According to PBEsol, the band of the O-H stretch of weakly hydrogen-bonded OH bonded to Si (the lower in wavenumber of 2 such; one mode per cell) at the reacting site before the step O-H* + Ru(EtCp)(dmpd) → O-Ru(dmpd)* + EtCpH (dmpd = 2,4-dimethylpentadienyl) on α-cristobalite SiO2(101) with 4.9 single silanols per nm² (1.6 nm² cell) has a mean length of the stretching bonds of 0.984 Å.